one-shot HSE06 on r2SCAN+rVV10 orbitals and geometries gives a freestanding (011)-oriented ZrO2 thin film 8 cation layers thick, cut from the ferroelectric orthorhombic Pca2_1 phase (c as the polar axis, uptake of 3 NH3 per surface in a 38 Å² cell) (remark: not checked against measurements; it may have no barrier to the lower form; some molecules are loosely bound and turn easily; sensitive to the arrangement of H; only metastable; the k-mesh can miss a band edge) an electron affinity (EA) based on the bulk conduction band edge, on the face with positive polarisation charge of 0.02 eV and an EA (bulk band edge, negative polar face) of 0.85 eV. r2SCAN+rVV10 predicts that a free-standing (101) film of 4 cation layers cut from polar orthorhombic (Pca21) HfO2 (polar axis c, with 3 H2O taken up on each face and 1 × (H⁺ taken off on the positive face and H⁺ added on the negative face) per 36 Å² cell) (remark: not checked against measurements; sensitive to the arrangement of H; the k-mesh can miss a band edge) has an electron affinity (EA) based on the bulk conduction band edge, on the face with positive polarisation charge of 1.89 eV and an EA (bulk band edge, negative polar face) of 0.74 eV.